Within HSE06, spinel mercury indium sulfide is found to have a calculated electronic band gap of 1.49 eV. As measured, it has a band gap of 2.0 eV (spinel). Within r2SCAN+rVV10, NaGeSbO5 (C2/c) is found to have a formation enthalpy of -1.87 eV per atom. Within r²SCAN, Gd3Pd6Al2 (Im-3m) is found to have a formation enthalpy of -0.88 eV per atom. W5Si3-type pentavanadium trisilicide (411) was studied in r²SCAN, where its surface energy per unit area equals 2.63 J/m2. ordered Sn0.5Ge0.25Si0.25 (I-42d) was studied in HSEsol, where its formation enthalpy equals 0.09 eV per atom. Within r²SCAN, the (10-14) surface of Hf2AuAl3 (R-3m) is found to have a surface energy per unit area of 1.90 J/m2. Within RPBE, LaPdIn4 (112) (Cmcm) is found to have a WF of 3.77 eV. L21 YbAu2In (331) was studied in PBEsol, where its surface energy per unit area equals 0.97 J/m2. Sr5Si3 (I4/mcm) was studied in r²SCAN, where its ρ_calc equals 3.35 g/cm³, its decomposition energy (negative if stable) equals 2 meV per atom, its atomization energy per atom equals 3.35 eV per atom and its DOS at E_F equals 0.29 per eV per atom. Within r²SCAN, Cd3Ta2O8 (C2/c) is found to have a volume of 13.8 A^3/atom. Within r2SCAN+rVV10, Tl3GeTe3 (203) (P-1) is found to have a surface energy per unit area of 0.31 J/m2. Within the study of doping limits (r2SCAN+rVV10, against HSE06's band edges), As2Se2S (C2/m) is found to have an E_F − E_V at the p-type doping limit of -0.04 eV. Within r2SCAN+rVV10, Ba2AgO2Cl2 (I4/mmm) is found to have a magnetic moment per atom of 0.00 μ_B/atom. Within r2SCAN+rVV10, YSiSe3 (P21/c) is found to have a formation enthalpy of -1.32 eV per atom. Within r²SCAN, ZrTiAl (P63/mmc) is found to have a formation enthalpy of -0.36 eV per atom. BaGeTeO6 (P-6c2) was studied in r²SCAN (remark: without LO-TO splitting), where its maximum zone-center phonon frequency (no LO-TO splitting) equals 734 cm⁻¹.